AlN(10-10), with one OH on each top Al and one H on each top N, after replacing 1.1 OH per nm² by Br, 0.93 nm² cell | r²SCAN+rVV10 (remark: from a provisional projection; the starting surface has a lower form) | mean Br-Al ICOHP for added Br bonded to 1 Al -6.35 eV | ICOBI_avg (Br–Al) for added Br with 1 Br–Al bonds 0.82